Simulation summary

According to r2SCAN+rVV10, As$_6$ScSr$_3$Zr$_2$ (space group C2/m) has an interband ε2 (0.5 eV) of 17, an interband ε2 (0.75 eV) of 8.5, an interband ε2 (1 eV) of 11, an interband ε2 (1.25 eV) of 14, an interband ε2 (1.5 eV) of 13 and an interband ε2 (2 eV) of 12. At the r²SCAN level, Sc3S4 (space group Cmmm) shows an interband ε2 (3 eV) of 4.6 and an interband ε2 (5 eV) of 7.7. According to r²SCAN, Rh$_2$Y$_4$Zn (space group P4/mmm) has an interband ε2 (3 eV) of 11 and an interband ε2 (5 eV) of 8.9. According to r²SCAN, VMnRuSi (space group F-43m) has an interband ε2 (0.5 eV) of 0.36, an interband ε2 (0.75 eV) of 0.75, an interband ε2 (1 eV) of 1.7, an interband ε2 (1.25 eV) of 5.7, an interband ε2 (1.5 eV) of 23 and an interband ε2 (2 eV) of 48. At the r²SCAN level, Hf$_6$RhTe$_2$ (space group P$\bar{6}$2m) shows an interband ε2 (3 eV) of 16 and an interband ε2 (5 eV) of 9.5. According to r²SCAN, Mg$_2$SnZn$_2$ (space group Cmmm) has an interband ε2 (3 eV) of 11 and an interband ε2 (5 eV) of 2.3. At the r²SCAN level, GaLa$_3$Rh (space group C2/m) shows an interband ε2 (0.5 eV) of 75, an interband ε2 (0.75 eV) of 49, an interband ε2 (1 eV) of 34, an interband ε2 (1.25 eV) of 29, an interband ε2 (1.5 eV) of 28 and an interband ε2 (2 eV) of 21. At the r²SCAN level, Ti4GeC2S (space group P-6m2, hexagonal) shows an interband ε2 (3 eV) of 12 and an interband ε2 (5 eV) of 12. At the r²SCAN level, Cr$_2$Ni$_3$Rh$_3$ (space group Pmmm) shows an interband ε2 (0.5 eV) of 99, an interband ε2 (0.75 eV) of 51, an interband ε2 (1 eV) of 39, an interband ε2 (1.25 eV) of 38, an interband ε2 (1.5 eV) of 39 and an interband ε2 (2 eV) of 45. At the r²SCAN level, Ga$_4$La$_3$Sc$_2$ (space group C2/m) shows an interband ε2 (3 eV) of 10 and an interband ε2 (5 eV) of 7.6. According to r2SCAN+rVV10, BiLa$_4$S$_2$Te (space group Imma) has an interband ε2 (0.5 eV) of 34, an interband ε2 (0.75 eV) of 16, an interband ε2 (1 eV) of 8.7, an interband ε2 (1.25 eV) of 6.1, an interband ε2 (1.5 eV) of 6.7 and an interband ε2 (2 eV) of 4.9. At the r²SCAN level, Ca$_2$CoLaSr (space group P4/mmm) shows an interband ε2 (0.5 eV) of 41, an interband ε2 (0.75 eV) of 29, an interband ε2 (1 eV) of 27, an interband ε2 (1.25 eV) of 19, an interband ε2 (1.5 eV) of 14 and an interband ε2 (2 eV) of 13.